First-principles data

Within r2SCAN, monoclinic Sc3SeS3 (space group #9) is found to have a volumetric mass density of 3.56 g/cc, a decomposition energy (negative if stable) of 11 meV per atom, a cohesive energy Ec of 5.49 eV atom⁻¹ and a DOS at EF of 0.37 per eV per atom. Within r2SCAN+rVV10, orthorhombic Nd2Te3 (space group #62) is found to have a volumetric mass density of 6.86 g/cc and a decomposition energy (negative if stable) of -66 meV per atom. In the lab, it shows a density of 6.94 g/cm³ (orthorhombic).